Relaxed structures from a DFT study of an ordered monolayer of the carboxylic acid C7H5F9O2 (R-COOH → RCOO* + ½ H2, R = 1H,1H,2H,2H-perfluorohexyl) on bare TiN(100)

They can include metastable forms, forms that only their symmetry keeps from distorting, and reference structures, such as a clean host or a free molecule. Many lattices were held, and may come from another functional. Learned potentials proposed many of the starting structures, and made any amorphous part.

A slab (14 C, 18 F, 8 H, 24 N, 4 O and 24 Ti atoms), relaxed in rev-vdW-DF2 with the first 24 atoms held:
92
Lattice="7.4561 5.7992 0 -4.9708 3.3138 0 0 0 36" pbc="T T F"
N 0 0 1
N -2.485 1.657 1
Ti -0.414 2.071 1
N 1.657 2.485 1
Ti 3.728 2.9 1
Ti -2.9 3.728 1
N -0.828 4.142 1
Ti 1.243 4.557 1
N 3.314 4.971 1
Ti 5.385 5.385 1
N 0.829 6.628 1
Ti 2.9 7.042 1
Ti 0 0 3.112
Ti -2.485 1.657 3.112
N -0.414 2.071 3.112
Ti 1.657 2.485 3.112
N 3.728 2.9 3.112
N -2.9 3.728 3.112
Ti -0.828 4.142 3.112
N 1.243 4.557 3.112
Ti 3.314 4.971 3.112
N 5.385 5.385 3.112
Ti 0.829 6.628 3.112
N 2.9 7.042 3.112
N 0.001 0.001 5.238
Ti -0.42 2.092 5.231
Ti 3.707 2.894 5.236
Ti -2.879 3.733 5.238
Ti 1.25 4.535 5.229
Ti 5.361 5.403 5.215
N 0.828 6.627 5.237
Ti 2.924 7.026 5.214
N -2.482 1.664 5.255
N 1.652 2.478 5.265
N -0.823 4.149 5.262
N 3.31 4.964 5.252
Ti -4.967 3.316 7.216
Ti 0.825 6.629 7.214
N -0.43 2.046 7.31
N 1.258 4.581 7.311
N 5.408 5.368 7.315
N 2.877 7.06 7.317
Ti 1.663 2.493 7.394
N -2.908 3.724 7.377
Ti -0.829 4.136 7.385
Ti 3.322 4.982 7.369
N -1.234 6.217 7.376
Ti 4.956 7.441 7.375
O 1.327 2.632 9.426
O -0.513 3.96 9.421
O 3.495 5.269 9.419
O 4.8 7.13 9.452
C 0.375 3.257 10.008
C 4.164 6.178 10.021
C 0.303 3.124 11.511
C 4.167 6.115 11.531
H -1.819 3.588 11.606
H 2.001 6.441 11.551
H 0.261 2.044 11.736
H 4.181 5.054 11.827
H 1.259 3.478 11.934
H 5.06 6.614 11.931
H -0.771 4.949 12.038
H 2.962 7.879 12.013
C -0.887 3.859 12.128
C 2.898 6.783 12.095
C -1.021 3.493 13.59
F 2.486 5.037 13.638
C 2.725 6.396 13.554
F -1.249 2.131 13.71
F -3.359 3.803 13.734
F 0.386 6.705 13.672
F 2.896 2.258 14.089
F 6.634 5.159 14.051
F 0.148 3.756 14.267
C -2.188 4.227 14.321
F 3.881 6.64 14.254
C 1.55 7.127 14.275
C 1.441 6.897 15.818
C -2.289 4.007 15.866
F 4.05 4.063 15.939
F 0.32 1.169 16.001
F 1.308 5.563 16.049
F -2.43 2.674 16.109
F 2.585 7.333 16.423
C 5.231 4.32 16.536
F -1.14 4.44 16.463
C 1.506 1.439 16.582
F 1.703 2.773 16.572
F 5.431 5.653 16.55
F 0.204 7.194 17.817
F -3.508 4.336 17.871

A slab (14 C, 18 F, 8 H, 24 N, 4 O and 24 Ti atoms), relaxed in rev-vdW-DF2 with the first 24 atoms held:
92
Lattice="4.9708 -3.3138 0 4.9708 7.4561 0 0 0 36" pbc="T T F"
N 2.485 -1.657 1
Ti 4.556 -1.243 1
N 0 0 1
Ti 2.071 0.414 1
N 4.142 0.828 1
Ti 6.213 1.243 1
N 1.657 2.485 1
Ti 3.728 2.9 1
N 5.799 3.314 1
Ti 7.87 3.728 1
N 3.314 4.971 1
Ti 5.385 5.385 1
Ti 2.485 -1.657 3.112
N 4.556 -1.243 3.112
Ti 0 0 3.112
N 2.071 0.414 3.112
Ti 4.142 0.828 3.112
N 6.213 1.243 3.112
Ti 1.657 2.485 3.112
N 3.728 2.9 3.112
Ti 5.799 3.314 3.112
N 7.87 3.728 3.112
Ti 3.314 4.971 3.112
N 5.385 5.385 3.112
Ti 4.535 -1.245 5.239
Ti 2.075 0.392 5.248
Ti 6.192 1.256 5.229
N 1.656 2.483 5.241
Ti 3.75 2.885 5.221
Ti 7.864 3.75 5.24
N 3.315 4.973 5.242
Ti 5.407 5.388 5.249
N 2.485 -1.657 5.267
N 0 0 5.268
N 4.137 0.823 5.256
N 5.803 3.319 5.257
Ti 1.659 2.482 7.222
Ti 3.318 4.971 7.223
N 4.578 -1.222 7.318
N 6.238 1.227 7.324
N 3.706 2.913 7.314
N 7.86 3.7 7.318
Ti 0 0.001 7.394
N 2.071 0.423 7.378
Ti 4.151 0.841 7.378
Ti 5.788 3.3 7.379
N 5.376 5.381 7.379
Ti 7.459 5.796 7.4
O 4.685 -3.114 9.446
O 4.332 1.125 9.434
O 7.755 5.582 9.424
O 5.577 3.026 9.451
C 4.949 2.075 10.027
C 8.689 4.951 10.021
C 4.973 2.011 11.539
C 8.624 4.912 11.529
H 5.299 -1.115 11.731
H 5.89 1.447 11.8
H 8.429 3.871 11.839
H 5.721 4.05 11.75
H 7.768 5.525 11.84
H 4.125 1.401 11.882
H 0.777 0.521 12.149
C 4.943 -2.043 12.207
C 5.008 3.372 12.244
H 4.016 3.852 12.232
C 4.622 -1.739 13.659
F 3.664 -0.739 13.707
F 6.726 2.669 13.711
C 5.432 3.162 13.685
F 6.384 -0.175 13.937
F 6.185 5.389 14.01
F 4.621 2.214 14.273
F 9.052 4.597 14.256
C 5.812 -1.271 14.543
F 1.771 1.042 14.562
C 5.387 4.429 14.585
F 4.1 4.894 14.576
C 5.441 -0.891 16.021
F 4.535 0.126 16.016
F 7.128 3.782 16.095
C 5.839 4.223 16.071
F 7.182 0.705 16.432
F 1.651 -1.014 16.527
F 4.878 -1.977 16.629
F 5.042 3.279 16.653
C 6.626 -0.424 16.922
F 2.596 1.93 17.025
C 5.777 5.491 16.98
F 4.527 5.994 17.037
F 6.146 -0.159 18.161
F 6.155 5.138 18.232

A slab (14 C, 18 F, 8 H, 24 N, 4 O and 24 Ti atoms), relaxed in rev-vdW-DF2 with the first 24 atoms held:
92
Lattice="-1.6569 8.2846 0 -5.7992 -3.3138 0 0 0 36" pbc="T T F"
N -4.142 -0.829 1
Ti -2.071 -0.414 1
N 0 0 1
Ti -4.557 1.243 1
N -2.485 1.657 1
Ti -0.414 2.071 1
N -4.971 3.314 1
Ti -2.9 3.728 1
N -0.828 4.142 1
Ti -5.385 5.385 1
N -3.314 5.799 1
Ti -1.243 6.213 1
Ti -4.142 -0.829 3.112
N -2.071 -0.414 3.112
Ti 0 0 3.112
N -4.557 1.243 3.112
Ti -2.485 1.657 3.112
N -0.414 2.071 3.112
Ti -4.971 3.314 3.112
N -2.9 3.728 3.112
Ti -0.828 4.142 3.112
N -5.385 5.385 3.112
Ti -3.314 5.799 3.112
N -1.243 6.213 3.112
Ti -2.08 -0.386 5.233
Ti -4.535 1.239 5.222
Ti -0.411 2.042 5.223
Ti -7.017 2.938 5.226
Ti -2.924 3.698 5.212
N -0.832 4.144 5.241
Ti -5.402 5.384 5.222
N -3.309 5.803 5.243
N -4.142 -0.83 5.268
N -0.005 0 5.253
N -2.481 1.659 5.26
N -4.97 3.313 5.262
Ti -6.629 0.84 7.216
Ti -3.304 5.815 7.222
N -4.571 1.224 7.326
N -0.437 2.092 7.295
N -2.881 3.761 7.295
N -5.356 5.378 7.311
Ti -4.151 -0.841 7.392
N -2.078 -0.417 7.378
Ti -2.501 1.656 7.381
N -7.038 2.892 7.39
Ti -4.959 3.309 7.385
Ti -7.449 4.965 7.367
O -5.664 -3.027 9.384
O -4.443 -1.115 9.447
O -2.659 2.018 9.434
O -4.577 3.234 9.454
C -5.155 -2.029 9.991
C -3.5 2.802 9.992
H -2.655 4.336 11.155
C -3.118 3.35 11.355
C -5.43 -1.919 11.472
H -1.517 0.294 11.466
H -5.868 -0.923 11.655
H -2.337 2.719 11.795
H -1.743 7.573 11.767
H -5.06 4.176 11.884
H -4.464 -1.91 12.004
C -0.541 0.268 11.977
F -6.168 2.104 12.249
C -4.265 3.568 12.342
F -4.18 1.162 12.414
C -4.909 2.262 12.816
H -3.883 4.119 13.213
C -0.756 0.402 13.466
F -2.769 -0.856 13.628
F -1.483 1.546 13.741
F -2.518 6.337 13.768
F -5.339 -2.778 14.105
C -1.499 -0.792 14.138
C -5.057 2.203 14.372
F -1.252 4.205 14.487
F -5.101 -0.154 14.572
F -5.73 3.325 14.766
F -3.798 2.265 14.906
C -5.776 0.957 14.97
C -1.587 -0.751 15.702
F -3.513 5.151 15.991
F -3.672 -1.907 16.076
F -2.209 0.402 16.079
F -1.989 7.53 16.23
C -4.017 6.348 16.376
C -5.882 0.891 16.531
F -0.754 3.075 16.856
F -6.557 1.951 17.025
F -4.664 0.85 17.111
F -3.88 6.459 17.718

A slab (24 N and 24 Ti atoms), relaxed in rev-vdW-DF2 with the first 24 atoms held:
48
Lattice="-1.6569 8.2846 0 -5.7992 -3.3138 0 0 0 36" pbc="T T F"
N -4.142 -0.829 1
Ti -2.071 -0.414 1
N 0 0 1
Ti -4.557 1.243 1
N -2.485 1.657 1
Ti -0.414 2.071 1
N -4.971 3.314 1
Ti -2.9 3.728 1
N -0.828 4.142 1
Ti -5.385 5.385 1
N -3.314 5.799 1
Ti -1.243 6.213 1
Ti -4.142 -0.829 3.112
N -2.071 -0.414 3.112
Ti 0 0 3.112
N -4.557 1.243 3.112
Ti -2.485 1.657 3.112
N -0.414 2.071 3.112
Ti -4.971 3.314 3.112
N -2.9 3.728 3.112
Ti -0.828 4.142 3.112
N -5.385 5.385 3.112
Ti -3.314 5.799 3.112
N -1.243 6.213 3.112
N -4.143 -0.828 5.244
Ti -2.073 -0.414 5.218
N -0.001 0 5.244
Ti -4.556 1.243 5.218
N -2.485 1.657 5.244
Ti -0.414 2.071 5.219
N -4.972 3.314 5.244
Ti -2.9 3.728 5.218
N -0.829 4.143 5.244
Ti -5.387 5.386 5.218
N -3.314 5.799 5.244
Ti -1.243 6.215 5.218
Ti -4.142 -0.829 7.24
Ti -0.003 0 7.24
Ti -6.626 0.829 7.24
Ti -2.487 1.659 7.24
Ti -4.973 3.315 7.24
Ti -3.314 5.797 7.24
N -2.071 -0.414 7.395
N -4.557 1.243 7.396
N -0.415 2.071 7.396
N -2.9 3.729 7.396
N -5.386 5.386 7.396
N -1.243 6.214 7.396

A slab (14 C, 18 F, 8 H, 28 N, 4 O and 28 Ti atoms), relaxed in rev-vdW-DF2 with the first 28 atoms held:
100
Lattice="-5.7992 7.4561 0 -5.7992 -3.3138 0 0 0 36" pbc="T T F"
Ti -6.214 -1.243 1
N -4.142 -0.829 1
Ti -2.071 -0.414 1
N 0 0 1
N -6.628 0.828 1
Ti -4.557 1.243 1
N -2.485 1.657 1
N -9.113 2.485 1
Ti -7.042 2.9 1
N -4.971 3.314 1
Ti -2.9 3.728 1
Ti -9.527 4.556 1
N -7.456 4.971 1
Ti -5.385 5.385 1
N -6.214 -1.243 3.112
Ti -4.142 -0.829 3.112
N -2.071 -0.414 3.112
Ti 0 0 3.112
Ti -6.628 0.828 3.112
N -4.557 1.243 3.112
Ti -2.485 1.657 3.112
Ti -9.113 2.485 3.112
N -7.042 2.9 3.112
Ti -4.971 3.314 3.112
N -2.9 3.728 3.112
N -9.527 4.557 3.112
Ti -7.456 4.971 3.112
N -5.385 5.385 3.112
Ti -6.197 -1.257 5.226
Ti -2.07 -0.426 5.242
N -6.635 0.825 5.245
Ti -4.559 1.235 5.232
N -9.111 2.489 5.238
Ti -7.017 2.919 5.218
Ti -2.923 3.718 5.229
Ti -9.527 4.575 5.225
Ti -5.402 5.393 5.224
N -5.798 -3.314 5.265
N -4.14 -0.825 5.261
N -2.482 1.653 5.251
N -4.97 3.315 5.258
N -7.458 4.972 5.254
Ti -6.633 0.823 7.238
Ti -2.498 1.655 7.248
Ti -9.11 2.478 7.219
N -6.239 -1.233 7.332
N -7.058 2.872 7.305
N -9.5 4.54 7.298
N -5.367 5.405 7.313
Ti -5.788 -3.296 7.384
Ti -4.146 -0.833 7.381
N -2.064 -0.404 7.381
N -8.699 0.415 7.388
N -4.566 1.241 7.379
Ti -4.979 3.316 7.371
Ti -7.441 4.976 7.358
O -4.288 -1.134 9.417
O -5.309 3.505 9.424
O -7.234 4.718 9.41
O -5.426 -3.1 9.466
C -4.726 -2.178 10.006
C -6.301 4.072 9.991
F -6.793 1.002 10.381
F -1.402 1.702 11.341
F -8.449 2.072 11.39
F -3.308 2.798 11.394
H -9.018 5.09 11.439
C -4.318 -2.299 11.459
C -6.364 3.992 11.498
C -7.186 1.556 11.597
H -10.43 3.037 11.733
H -4.555 -1.347 11.948
H -5.221 2.187 11.859
H -7.279 4.472 11.862
H -5.514 4.574 11.88
C -2.228 2.434 12.142
C -6.209 2.594 12.084
H -0.228 -0.122 12.176
C -10.73 3.98 12.207
C -7.287 0.395 12.625
F -3.052 0.304 12.808
F -6.014 0.033 12.987
H -6.302 2.664 13.179
C -2.71 1.513 13.312
F -7.916 0.87 13.744
F -8.913 3.76 13.742
C -10.285 3.941 13.653
F -3.785 2.04 13.937
F -4.668 4.914 14.034
F -1.724 1.342 14.217
F -6.511 6.126 14.225
F -4.762 -2.325 14.301
C -5.163 6.117 14.48
C -4.975 6.175 16.03
F -9.491 3.216 16.335
F -6.447 4.298 16.341
F -4.287 3.921 16.523
F -5.824 7.112 16.541
C -5.269 4.82 16.757
F -5.338 5.039 18.089

A slab (14 C, 18 F, 8 H, 28 N, 4 O and 28 Ti atoms), relaxed in rev-vdW-DF2 with the first 28 atoms held:
100
Lattice="-5.7992 7.4561 0 -5.7992 -3.3138 0 0 0 36" pbc="T T F"
Ti -6.214 -1.243 1
N -4.142 -0.829 1
Ti -2.071 -0.414 1
N 0 0 1
N -6.628 0.828 1
Ti -4.557 1.243 1
N -2.485 1.657 1
N -9.113 2.485 1
Ti -7.042 2.9 1
N -4.971 3.314 1
Ti -2.9 3.728 1
Ti -9.527 4.556 1
N -7.456 4.971 1
Ti -5.385 5.385 1
N -6.214 -1.243 3.112
Ti -4.142 -0.829 3.112
N -2.071 -0.414 3.112
Ti 0 0 3.112
Ti -6.628 0.828 3.112
N -4.557 1.243 3.112
Ti -2.485 1.657 3.112
Ti -9.113 2.485 3.112
N -7.042 2.9 3.112
Ti -4.971 3.314 3.112
N -2.9 3.728 3.112
N -9.527 4.557 3.112
Ti -7.456 4.971 3.112
N -5.385 5.385 3.112
Ti -6.196 -1.259 5.226
Ti -2.07 -0.426 5.245
N -6.635 0.825 5.242
Ti -4.557 1.234 5.231
N -9.112 2.489 5.239
Ti -7.019 2.921 5.217
Ti -2.923 3.719 5.226
Ti -9.527 4.575 5.229
Ti -5.403 5.395 5.226
N -5.798 -3.314 5.268
N -4.14 -0.826 5.261
N -2.482 1.652 5.251
N -4.971 3.316 5.253
N -7.459 4.973 5.258
Ti -6.633 0.824 7.232
Ti -2.499 1.656 7.248
Ti -9.109 2.477 7.222
N -6.239 -1.231 7.334
N -7.058 2.872 7.302
N -9.501 4.539 7.307
N -5.368 5.407 7.313
Ti -5.788 -3.295 7.39
Ti -4.145 -0.833 7.383
N -2.064 -0.404 7.383
N -8.698 0.415 7.38
N -4.567 1.242 7.379
Ti -4.979 3.315 7.363
Ti -7.444 4.973 7.366
O -4.282 -1.129 9.421
O -5.291 3.531 9.394
O -7.227 4.723 9.431
O -5.446 -3.079 9.49
C -4.755 -2.147 10.026
C -6.253 4.116 9.99
F -7.784 1.561 10.376
F -3.301 2.657 11.105
F -5.875 1.188 11.43
C -4.426 -2.205 11.507
C -6.228 4.078 11.501
C -7.152 1.66 11.614
H -9.124 5.233 11.574
F -7.128 -1.378 11.784
H -5.21 3.86 11.832
H -4.729 -1.24 11.934
H -6.521 5.071 11.87
H -0.338 -0.117 12.007
H -10.417 3.128 11.997
H -8.241 3.418 11.967
C -7.209 3.085 12.128
C -2.459 2.596 12.171
C -10.872 4.092 12.267
C -7.869 0.713 12.626
F -3.353 0.491 12.785
F -9.039 1.326 13.009
H -7.045 3.069 13.217
C -3.168 1.738 13.275
F -4.376 2.261 13.594
F -7.06 0.618 13.727
C -10.744 4.263 13.77
F -7.064 6.544 14.113
F -5.356 -1.934 14.171
F -9.419 4.142 14.159
F -2.432 1.659 14.399
F -5.262 5.297 14.405
C -5.782 6.552 14.603
C -5.86 6.805 16.145
F -0.938 0.363 16.387
F -7.457 5.029 16.425
F -10.432 3.849 16.623
F -5.379 4.613 17.019
C -6.338 5.563 16.969
F -6.616 5.954 18.234

A slab (14 C, 18 F, 8 H, 28 N, 4 O and 28 Ti atoms), relaxed in rev-vdW-DF2 with the first 28 atoms held:
100
Lattice="-5.7992 7.4561 0 -5.7992 -3.3138 0 0 0 36" pbc="T T F"
Ti -6.214 -1.243 1
N -4.142 -0.829 1
Ti -2.071 -0.414 1
N 0 0 1
N -6.628 0.828 1
Ti -4.557 1.243 1
N -2.485 1.657 1
N -9.113 2.485 1
Ti -7.042 2.9 1
N -4.971 3.314 1
Ti -2.9 3.728 1
Ti -9.527 4.556 1
N -7.456 4.971 1
Ti -5.385 5.385 1
N -6.214 -1.243 3.112
Ti -4.142 -0.829 3.112
N -2.071 -0.414 3.112
Ti 0 0 3.112
Ti -6.628 0.828 3.112
N -4.557 1.243 3.112
Ti -2.485 1.657 3.112
Ti -9.113 2.485 3.112
N -7.042 2.9 3.112
Ti -4.971 3.314 3.112
N -2.9 3.728 3.112
N -9.527 4.557 3.112
Ti -7.456 4.971 3.112
N -5.385 5.385 3.112
Ti -6.218 -1.25 5.235
Ti -2.089 -0.423 5.232
N -6.624 0.83 5.242
Ti -4.535 1.232 5.219
Ti -7.063 2.91 5.223
N -4.974 3.312 5.243
Ti -2.9 3.729 5.226
Ti -9.51 4.565 5.231
Ti -5.381 5.39 5.234
N -4.148 -0.832 5.26
N 0 -0.001 5.251
N -2.482 1.655 5.26
N -9.116 2.487 5.258
N -7.451 4.974 5.262
Ti -0.002 -0.001 7.243
Ti -6.633 0.818 7.228
Ti -4.965 3.324 7.229
N -2.052 -0.427 7.329
N -4.583 1.26 7.306
N -7.015 2.881 7.316
N -9.545 4.57 7.324
N -6.219 -1.245 7.377
Ti -4.137 -0.821 7.378
N -8.698 0.415 7.372
Ti -2.491 1.65 7.375
Ti -9.101 2.489 7.379
Ti -7.456 4.958 7.382
N -5.383 5.384 7.375
O -4.02 -0.48 9.431
O -2.779 1.423 9.437
O -8.918 2.777 9.42
O -7.652 4.662 9.452
C -3.522 0.552 9.998
C -8.348 3.757 10.016
C -3.962 0.781 11.43
H -5.024 1.081 11.355
C -8.621 3.838 11.503
H -2.957 2.709 11.57
H -9.685 4.127 11.576
H -7.496 5.692 11.671
F -1.023 0.965 11.927
H -8.571 2.822 11.922
F -5.595 3.955 11.91
H -3.975 -0.184 11.954
C -3.218 1.859 12.219
C -7.788 4.838 12.303
C -1.959 1.339 12.874
C -6.526 4.25 12.896
H -3.869 2.229 13.021
F -6.828 0.191 13.134
H -8.38 5.224 13.143
F -5.578 6.386 13.27
F -4.829 -1.679 13.647
F -2.249 0.213 13.629
F -6.784 3.059 13.552
F -3.601 4.602 13.653
C -7.095 -0.953 13.847
C -5.866 5.219 13.931
C -5.791 -1.384 14.578
C -4.554 4.762 14.624
F -2.204 2.649 14.831
F -4.894 0.83 14.9
F -6.789 5.469 14.913
F -9.37 3.591 15.113
F -6.047 -2.49 15.331
F -4.769 3.573 15.257
C -5.17 -0.324 15.547
C -9.737 2.422 15.685
F -4.015 -0.828 16.041
F -8.631 1.841 16.206
F -6 -0.058 16.578
F -4.802 5.986 16.69

A slab (7 C, 9 F, 4 H, 16 N, 2 O and 16 Ti atoms), relaxed in rev-vdW-DF2 with the first 16 atoms held:
54
Lattice="4.9708 -3.3138 0 3.3138 4.9708 0 0 0 36" pbc="T T F"
N 2.485 -1.657 1
Ti 4.556 -1.243 1
N 0 0 1
Ti 2.071 0.414 1
N 4.142 0.828 1
Ti 6.213 1.243 1
N 1.657 2.485 1
Ti 3.728 2.9 1
Ti 2.485 -1.657 3.112
N 4.556 -1.243 3.112
Ti 0 0 3.112
N 2.071 0.414 3.112
Ti 4.142 0.828 3.112
N 6.213 1.243 3.112
Ti 1.657 2.485 3.112
N 3.728 2.9 3.112
N 2.486 -1.656 5.244
Ti 4.579 -1.256 5.247
Ti 2.051 0.429 5.248
N 4.142 0.828 5.243
Ti 6.233 1.228 5.241
Ti 3.708 2.911 5.24
N 0.001 -0.001 5.262
N 1.657 2.485 5.26
Ti 2.49 -1.653 7.238
Ti 4.139 0.822 7.24
N 6.189 1.259 7.334
N 3.754 2.883 7.332
N 4.547 -1.238 7.396
N 2.08 0.406 7.395
Ti 1.659 2.486 7.395
Ti 3.31 4.965 7.397
O 1.863 2.768 9.428
O 8.077 1.358 9.471
C 2.48 3.713 10.029
F 2.109 -0.308 11.503
C 7.367 0.331 11.539
H 6.295 0.421 11.786
H 2.673 2.621 11.83
H 4.795 -2.613 11.853
C 3.17 4.686 12.344
C 1.316 -0.628 12.586
F 4.806 2.983 12.805
F 4.155 0.278 13.133
H 7.663 1.468 13.33
F 1.683 1.454 13.665
C 1.882 0.107 13.846
C 3.385 -0.122 14.189
F 3.597 -1.456 14.406
F 1.153 -0.284 14.94
F 3.653 1.944 15.416
F 5.257 0.449 15.527
C 3.914 0.621 15.462
F 3.36 0.105 16.582

A slab (7 C, 9 F, 4 H, 16 N, 2 O and 16 Ti atoms), relaxed in rev-vdW-DF2 with the first 16 atoms held:
54
Lattice="5.7992 3.3138 0 -4.9708 3.3138 0 0 0 36" pbc="T T F"
N 0 0 1
N -2.485 1.657 1
Ti -0.414 2.071 1
N 1.657 2.485 1
Ti 3.728 2.9 1
Ti -2.9 3.728 1
N -0.828 4.142 1
Ti 1.243 4.556 1
Ti 0 0 3.112
Ti -2.485 1.657 3.112
N -0.414 2.071 3.112
Ti 1.657 2.485 3.112
N 3.728 2.9 3.112
N -2.9 3.728 3.112
Ti -0.828 4.142 3.112
N 1.243 4.557 3.112
Ti -0.414 2.071 5.234
N 1.659 2.49 5.245
Ti 3.744 2.885 5.228
Ti -2.9 3.728 5.235
Ti 1.226 4.571 5.229
N 3.312 4.966 5.244
N 0.003 0.005 5.259
N -0.831 4.137 5.258
Ti -2.476 1.666 7.235
Ti 1.648 2.476 7.237
N 3.706 2.917 7.32
N 1.265 4.539 7.324
N -0.414 2.071 7.382
N -2.9 3.727 7.374
Ti -0.822 4.152 7.379
Ti 0.824 6.617 7.38
O -0.668 4.462 9.434
O 0.637 6.322 9.445
C -0.046 5.411 10.019
C -0.181 5.462 11.526
F 0.474 1.666 11.555
H 3.893 2.752 11.74
H 1.972 5.81 11.747
H -0.411 4.446 11.873
C 1.033 6.007 12.288
C 0.18 0.855 12.629
F 2.032 3.261 13.027
F -1.069 1.244 13.086
H 1.096 5.485 13.252
F -2.558 3.929 13.423
C 1.202 1.162 13.774
C 1.449 2.659 14.11
F 0.255 3.275 14.361
F 0.768 0.538 14.916
F 3.597 2.376 15.156
C 2.383 2.945 15.331
F 2.545 4.286 15.436
F 1.844 2.487 16.48

A slab (7 C, 9 F, 4 H, 16 N, 2 O and 16 Ti atoms), relaxed in rev-vdW-DF2 with the first 16 atoms held:
54
Lattice="4.9708 -3.3138 0 3.3138 4.9708 0 0 0 36" pbc="T T F"
N 2.485 -1.657 1
Ti 4.556 -1.243 1
N 0 0 1
Ti 2.071 0.414 1
N 4.142 0.828 1
Ti 6.213 1.243 1
N 1.657 2.485 1
Ti 3.728 2.9 1
Ti 2.485 -1.657 3.112
N 4.556 -1.243 3.112
Ti 0 0 3.112
N 2.071 0.414 3.112
Ti 4.142 0.828 3.112
N 6.213 1.243 3.112
Ti 1.657 2.485 3.112
N 3.728 2.9 3.112
N 4.969 -3.313 5.244
Ti 4.57 -1.222 5.248
Ti 2.083 0.432 5.24
Ti 6.2 1.221 5.247
Ti 3.714 2.881 5.24
N 5.799 3.312 5.242
N 4.142 0.829 5.259
N 1.656 2.484 5.263
Ti 4.964 -3.309 7.237
Ti 2.49 -1.66 7.234
N 2.053 0.389 7.332
N 3.744 2.925 7.33
N 4.55 -1.253 7.395
Ti 4.138 0.827 7.389
N 6.219 1.251 7.391
Ti 1.661 2.48 7.401
O 3.862 1.039 9.422
O 1.98 2.309 9.469
C 2.96 1.714 10.028
H 5.174 2.347 11.03
C 3.12 1.81 11.531
H 3.118 0.778 11.92
C 4.468 2.483 11.865
H 2.277 2.354 11.972
H 4.333 3.562 12.042
F 3.971 -2.393 12.399
F 5.446 0.543 12.822
C 5.126 1.867 13.081
C 6.441 2.601 13.488
F 2.813 -1.061 13.756
F 1.096 1.241 14.096
F 4.278 1.864 14.166
F 7.615 0.753 14.421
C 7.22 2.03 14.712
C 5.192 -2.15 15.125
F 4.886 -0.903 15.538
F 6.401 2.004 15.801
F 0.818 0.505 16.145
